DFT results

compound & symmetry & theory & result \\
\hline
Cd2SnSiAs4 & I-4 & r2SCAN+rVV10 & B$_{0}$ 64 GPa \\
Na$_{3}$Cd$_{2}$RhO$_{6}$ & C2/m, No. 12 & r2SCAN meta-GGA & heat of formation -1.33 eV/atom \\